First-principles data

Calculations on a Ti-on-In substitution (Ti_In) in Bi2Te3-type In2Te3 (R-3m) (1 of 14 replaced) with HSE06+D3(BJ) yield a density of states within about 0.4 eV of the Fermi energy of 0.177 states/eV per atom. Calculations on a neutral S monovacancy (V_S) in a sheet of GeS (32-atom host supercell) with HSE06 yield a theoretical maximum gap around the Fermi energy of 1.773 eV and a theoretical HOMO-LUMO gap of 1.773 eV. Calculations on a Nb-on-Mo substitution (Nb_Mo) in orthorhombic TiMoNi2Al4 (Pmm2) (1 of 4 replaced) with optB88-vdW yield a density of states within about 0.4 eV of the Fermi energy of 0.713 states/eV per atom. Calculations on Ta substituting for Zn in wurtzite ZnSe (P63mc) (1 in 24) with r2SCAN (remark: doubtful) yield a substitutional energy of 3.54 eV. Calculations on rhombohedral Mn3Ge2 (R-3m) with r2SCAN yield an a-axis length of 5.174 Å, a lattice constant c of 19.18 Å, a mass per unit volume of 6.948 g cm⁻³, an average nearest-neighbor distance of 2.511 Å and an average distance from Ge to its 6 nearest neighbors of 2.554 Å. Calculations on a two-dimensional structure of monoclinic Ga4SeS3 (C2/m) (layer count 1) with PBEsol+D3(BJ) yield an EA of 3.84 eV. Calculations on hexagonal MoIr3 (P63/mmc) with HSE12s+SOC yield a density of states within about 0.4 eV of the Fermi energy of 0.496 states/eV per atom. Calculations on trigonal P2WO8 (P-3m1) with rVV10 yield a C33 of 61.42 GPa, a C44 of 54.33 GPa and a Poisson's ratio (Voigt–Reuss–Hill average) of 0.201. Calculations on wolframite-type FeMoO4 with PBEsol yield a volume of 10.5 Å^3/atom. Calculations on Sr4Zn8SnGeSi6 (I-42m) with r2SCAN yield a heat of formation of -0.33 eV/atom. With MACE-MPA-0 (machine-learned potential), we obtain for Y4Al2O (I4/mmm) a C44 of 15.70 GPa, a Poisson's ratio (Voigt–Reuss–Hill average) of 0.300, a speed of sound (longitudinal, polycrystalline) of 4.944 km/s, a polycrystalline transverse sound velocity of 2.644 km/s and a Debye temperature (elastic) of 303.9 K. With MEAM (force field), we obtain for hexagonal VNi3 (P63/mmc) (remark: without LO-TO splitting) an ω_max(Γ) of 417 cm^-1. Calculations on the (001) surface of TlZnCl3 (C2/m) (14.6 Å film) with PBEsol yield an EA of 2.97 eV. Calculations on monoclinic Zr2ScIr6Co3 (C2/m) with PBEsol yield a volume of 14.2 Å^3/atom. Calculations on Ba6Sn3Al2In (Cm) with PET-OMat-S (machine-learned potential) yield a heat of formation of -0.38 eV/atom. Calculations on zircon-type ScAsO4 (I41/amd) with r2SCAN yield a heat of formation of -2.50 eV/atom.